r2SCAN+rVV10 gives Rb2TcI2Br4 (C2/m) an average electron effective mass of 3.70 m₀.